Calculations on CaTlCsBrI₃ [Imm2, No. 44] with HSE06 yield a mean atomic volume of 46.5 Å³ per atom.

Calculations on GaCdPdBa [R3m, No. 160] (+1% uniaxial strain along [0001]) with r²SCAN (remark: without LO-TO splitting) yield a highest Γ-point phonon frequency of 168 cm-1.